{"compound": "NiPd2CoFeMn3", "space_group": "C2/m, No. 12", "method": "MACE-MPA-0 (machine-learned potential)", "remark": "doubtful: the cell and its end members may not have kept one structure", "enthalpy of mixing ΔH_mix from the I4/mmm end members Fe4CoPd2Ni and Mn4CoPd2Ni [meV per atom]": 30.62}